{"formula": "surface formed by adsorbing HCl on bare rutile GeO₂(110) at an areal density of 2.8 nm⁻²", "case": "reaction HCl(g) → HCl(surface, split or whole), 1.07 nm² slab cell", "xc": "r²SCAN+rVV10", "remark": "not checked against measurements; sensitive to the slab's thickness", "mean energy of reaction for building up this coverage from zero [eV]": -1.80, "avg. reaction energy, initial coverage 1.9 nm⁻², final coverage as stated [eV]": -1.71}
{"formula": "cubic aluminum (Al)", "sg": "Fm-3m", "case": "random substitution of aluminum by palladium, concentration of 12.0 per 100 host sites", "xc": "DFT-PBEsol", "root-mean-square displacement of atoms from their ideal lattice positions [Å]": 0.09, "greatest principal strain in any simulation cell with respect to the perfect crystal of equal volume, uncertain by ≤2 points [%]": 0.7}
{"formula": "β-Si₃N₄(0001) with NH₂ and NH coverages of 6.0 and 6.0 nm⁻²", "case": "band of the N-H stretch of hydrogen-bonded NH2 bonded to Si (the lower in wavenumber of 2 such; one mode per cell) at the reacting site before the step N-H* + N-Hf(NH2)3* → (N)2Hf(NH2)2* + NH3 (earlier: HfCl4 binds at N-H and loses Cl as HCl, then NH3 replaces the grafted group's Cl with NH2, releasing HCl (three times)), 1.5 nm² per periodic cell", "xc": "DFT-PBEsol", "average bond length for the stretching mode [Å]": 1.046}
{"formula": "amorphous In-Zn oxide (In:Zn = 1:3)", "case": "In atom (with a share of the trapped electrons; neighbours O at 2.12, 2.16 and 2.18 Å; H at 2.01 Å; nearest metal Zn at 2.68 Å; 1.53 Å from the defect) at an O vacancy holding one H (charge -1; as H on metal; the missing O was bonded to 1 In and 3 Zn; nearest metals In at 1.5 Å, Zn at 1.8 Å, Zn at 1.9 Å, Zn at 2.2 Å and In at 3.3 Å)", "xc": "LAK ΔSCF on r²SCAN geometries", "remark": "not checked against measurements; a learned potential made the glass; it may ionize in a larger cell; metals trap two of the electrons, and in HSE06 such forms are almost never as stable as charge +1; without the cell's charged background, about 0.2 eV higher per unit of positive charge", "E_B(In 3d) − ⟨E_B(In 3d, defect-free film)⟩ [eV]": -0.17}
{"formula": "reaction HfCp2Cl* → HfCp2* + Cl* on Hf/N-terminated HfN(100)", "xc": "harmonic transition-state theory on r²SCAN+rVV10//rev-vdW-DF2", "remark": "the same calculation in rev-vdW-DF2 missed its lab check on barriers", "log10(k_f/s⁻¹) at 200 °C": 6.9, "log10(k_f/s⁻¹) at 300 °C": 7.9, "log10(k_f/s⁻¹) at 400 °C": 8.6, "300 °C reverse rate constant per site at unit coverages, log10(k/s⁻¹)": 8.9}
{"formula": "α-cristobalite SiO2(101) with 4.9 single silanols per nm²", "case": "band of the symmetric C-H stretch of CH2 bonded to C and N (mixed with the symmetric C-H stretch of CH3 bonded to C; one mode per cell) at the reacting site after the step O-H* + SiMe3(NEt2) → O-SiMe2(NEt2)* + CH4, 1.6 nm² cell", "xc": "rev-vdW-DF2", "remark": "the product may have lower forms", "average bond length for the stretching mode [Å]": 1.104}
{"formula": "substrate-free Hf₀.₅Zr₀.₅O₂ film 6 cation layers thick, cut parallel to the (101) plane of the tetragonal P42/nmc crystal", "case": "indexed on a 3.6 × 3.6 × 5.2 Å cell, Hf/Zr in alternating planes, bare, 2 Nd_Hf + 1 V_O per 45 Å² cell, dopants in the middle layers", "xc": "r²SCAN+rVV10", "remark": "not checked against measurements; includes the doped film's leaving its phase", "energy of solution of Nd from hexagonal Nd₂O₃, releasing monoclinic HfO₂ [eV per Nd]": -0.470, "absolute change on doping in the vacuum-level difference between the two faces [eV]": 0.42}
{"formula": "initially bare MgO(100) after substitution of 2.8 O/nm² by S", "case": "1.41 nm² slab cell", "xc": "HSE06//r²SCAN+rVV10", "E_vac(modified) − E_vac(unmodified), each relative to the potential deep in the slab [eV]": 1.87}
{"formula": "SiMe3(NMe2) adsorbed on bare zinc-blende ZnS(110)", "case": "adsorbed without dissociation, 0.82/nm²", "xc": "r²SCAN+rVV10", "length of the shortest adsorbate-to-surface N-Zn bond [Å]": 2.14, "largest Si-N bond length change, adsorbed minus free molecule [Å]": 0.084, "largest C-N bond length change, adsorbed minus free molecule [Å]": 0.035, "largest Si-C bond length change, adsorbed minus free molecule [Å]": -0.016}
{"formula": "Ga-Zn-O in the amorphous phase (Ga:Zn at. ratio 2:1)", "case": "O atom (of a hydroxyl; neighbours Ga at 1.94 Å (which has 4 O), Zn at 2.11 Å (4 O), Zn at 2.14 Å (4 O); H at 0.974 Å; 0.97 Å from the defect) at interstitial H (charge +1; as a hydroxyl; nearest metals Ga at 2.4 Å, Zn at 2.5 Å, Zn at 2.6 Å, Ga at 2.8 Å and Ga at 3.1 Å)", "xc": "DFT-r2SCAN", "remark": "not checked against measurements; a learned potential made the glass; without the cell's charged background, about 0.2 eV higher per unit of positive charge; with the core hole its sign may differ", "O 1s binding energy shift in the initial-state approximation, relative to the O mean in the pristine film [eV]": 1.84, "initial-state oxygen 1s core-electron binding energy minus that of the same atom without the defect [eV]": 2.26}
{"formula": "pristine (-111) facet of monoclinic-phase ZrO₂", "case": "ordered monolayer of the thiol C11H22S (R-SH → RS* + H*, R = undec-10-enyl, H* on a surface anion), grafting density 4.51 molecules/nm², 2 per simulation cell", "xc": "optB88-vdW on rev-vdW-DF2 geometries", "remark": "not checked against measurements; protons moved, so the layer isn't quite the equation's product", "per-molecule reaction energy ΔE_r (from the uncoated surface and gaseous reactant, ΔE_r < 0 favorable) [eV]": -2.29}
{"formula": "hexagonal vanadium aluminum carbide (V₂AlC)", "sg": "P6₃/mmc", "case": "MAX phase, [-12-10] shear in the (10-10) plane with the other five stress components relaxed", "xc": "RPBE", "remark": "not checked against measurements", "γ_eng at τ_peak [%]": 24.5}
{"formula": "cyclo[CH(SiH)CHCHCHCH](ads) → Cp(ads) + SiH(ads) on C54-TiSi₂(131) with Si/Ti termination (a < b < c setting)", "xc": "optB88-vdW//rev-vdW-DF2", "remark": "not checked against measurements", "reaction energy at infinite separation of the adsorbed species [eV]": -1.07}
{"formula": "HfB2", "sg": "P6/mmm", "case": "Sn on Hf's site", "xc": "DFT-r2SCAN", "Bader charge on Sn [e]": 1.13, "Sn magnetic moment [μ_B]": 0, "relaxation volume [Å³]": 2.7, "d_min(Sn-B) [Å]": 2.56, "d_min(Sn-Hf) [Å]": 3.11}
{"formula": "amorphous In-Ga-Zn oxide (In:Ga:Zn = 3:2:1)", "case": "O atom (bonded to 2 In and 1 Ga; 3.94 Å from the defect) at interstitial H (charge -1; as a hydroxyl; nearest metals Ga at 2.3 Å, Ga at 2.5 Å, In at 2.6 Å, In at 3.1 Å and In at 3.2 Å)", "xc": "DFT-r2SCAN", "remark": "such values missed their lab check; a learned potential made the glass; metals trap two of the electrons, and in HSE06 such forms are almost never as stable as charge +1; includes a lasting rearrangement of the glass", "C_Q(¹⁷O) [MHz]": 5.71, "EFG asymmetry parameter η": 0.15}
{"formula": "wurtzite GaN", "sg": "P63mc", "case": "As on N's site next to Be on Ga's site, charge 0, Cs symmetry, local vibrational mode: the 2nd highest of 2, in a phonon gap", "xc": "RPBE at r²SCAN's lattice", "remark": "its lab check passed, but had no case like this", "mode frequency (harmonic) [cm-1]": 405}